Simulation summary

GGA-PBEsol run on Ga6ZnCa2 [C2/m, #12], (110) facet, 15.1 Å film finished: surface formation energy = 0.89 J/m²
r2SCAN+SOC run on Sr4Sb2N [I4/mmm, #139], (100) facet, 7.5 Å film (remark: doubtful: it includes the strain energy of another functional's geometry) finished: surface formation energy = 0.70 J/m²
GGA-PBEsol run on AlGa5N3Sb3 [Cm, #8], (010) facet, 5.6 Å film finished: surface formation energy = 0.59 J/m²
HISS run on Mo2W2Nb3 [R-3m, #166], (10-11) facet, 11.5 Å film (remark: doubtful: it includes the strain energy of another functional's geometry) finished: surface formation energy = 3.71 J/m²
r²SCAN run on Ru5Hf4Y [P4/mmm, #123], (110) facet, 6.9 Å film finished: surface formation energy = 2.42 J/m²
r²SCAN run on BiPd2 [P-62m, #189], (10-10) facet, 6.7 Å film finished: surface formation energy = 0.89 J/m²
PET-MAD-S 1.6 (machine-learned potential) run on AlIn2La6 [P-62m, #189], (10-10) facet, 7.3 Å film finished: surface formation energy = 0.91 J/m²
GGA-PBEsol run on Mo2V6Nb [C2/m, #12], (001) facet, 8.7 Å film finished: surface formation energy = 3.02 J/m²
HISS run on ordered Sn0.5Ge0.5Te [Cm, #8], (010) facet, 10.7 Å film (remark: doubtful: it includes the strain energy of another functional's geometry) finished: surface formation energy = 0.26 J/m²
HSE run on AlGa2Fe6 [C2/m, #12], (100) facet, 7.9 Å film (remark: doubtful: it includes the strain energy of another functional's geometry) finished: surface formation energy = 1.59 J/m²
r2SCAN+SOC run on GaHf2N [P6_3/mmc, #194], (10-10) facet, 5.5 Å film (remark: doubtful: it includes the strain energy of another functional's geometry) finished: surface formation energy = 2.14 J/m²
GGA-PBEsol run on scheelite-type UGeO4, (001) facet, 5.5 Å film finished: surface formation energy = 1.00 J/m²
GGA-PBEsol run on NiLaGe2 [Pnma, #62], (001) facet, 15.7 Å film finished: surface formation energy = 1.32 J/m²
EAM (force field) run on Pt2FeW [I4/mmm, #139], (100) facet, 3.8 Å film finished: surface formation energy = 2.58 J/m²
vdW-DF run on AlGeO3 [P-31m, #162], (10-10) facet, 16.8 Å film (remark: doubtful: it includes the strain energy of another functional's geometry) finished: surface formation energy = 1.40 J/m²
HISS+SOC run on LaInO [P4/nmm], (100) surface, 4.0 Å film (remark: doubtful: it includes the strain energy of another functional's geometry) finished: surface formation energy = 0.77 J/m²
GGA-PBEsol run on Ni2Co [I4_1/amd, #141], (001) facet, 20.7 Å film finished: surface formation energy = 2.91 J/m²
r2SCAN+rVV10 run on NiBaSi [P4/nmm, #129], (100) facet, 10.0 Å film (remark: doubtful: it includes the strain energy of another functional's geometry) finished: surface formation energy = 0.92 J/m²
PET-MAD-S 1.6 (machine-learned potential) run on CdS [P4_2/mnm, #136], (101) facet, 10.7 Å film finished: surface formation energy = 0.47 J/m²
r²SCAN run on NiCo2TiSi2 [P2_1/m, #11], (010) facet, 7.3 Å film finished: surface formation energy = 2.53 J/m²
r²SCAN run on Ga2Ca3Ge2 [Immm, #71], (010) facet, 6.7 Å film finished: surface formation energy = 1.07 J/m²
HSE run on double perovskite Ba2NaO6I, (110) facet, 8.8 Å film finished: surface formation energy = 0.82 J/m²
HSE run on ScIn3GaN5 [Imm2], (100) surface, 6.9 Å film (remark: doubtful: it includes the strain energy of another functional's geometry) finished: surface formation energy = 1.42 J/m²
HISS run on Au2ZrMg3 [Pmc2_1, #26], (110) facet, 12.1 Å film (remark: doubtful: it includes the strain energy of another functional's geometry) finished: surface formation energy = 1.30 J/m²
HSEsol run on Ba4LaO5 [I4], (100) surface, 4.3 Å film (remark: doubtful: it includes the strain energy of another functional's geometry) finished: surface formation energy = 0.58 J/m²
MEAM (force field) run on Fe5Cr2 [I4/mmm, #139], (001) facet, 9.6 Å film finished: surface formation energy = 2.23 J/m²
r2SCAN+D4 run on Ga2AlB2P5 [Cm], (010) surface, 3.5 Å film finished: surface formation energy = 0.86 J/m²
optB88-vdW run on Co5Ti [Cmmm, #65], (100) facet, 7.0 Å film (remark: doubtful: it includes the strain energy of another functional's geometry) finished: surface formation energy = 2.97 J/m²
BEEF-vdW run on ThPo2Br2 [C2/m, #12], (001) facet, 20.2 Å film (remark: doubtful: it includes the strain energy of another functional's geometry) finished: surface formation energy = 0.08 J/m²
MEAM (force field) run on Fe3Mn [I4/mmm, #139], (100) facet, 5.1 Å film finished: surface formation energy = 2.15 J/m²
SCAN+rVV10 run on In2Ba2O5 [C2/m, #12], (001) facet, 5.9 Å film (remark: doubtful: it includes the strain energy of another functional's geometry) finished: surface formation energy = 1.34 J/m²
GGA-PBEsol run on Zn4Cu2Y3 [C2/m, #12], (001) facet, 7.6 Å film finished: surface formation energy = 1.22 J/m²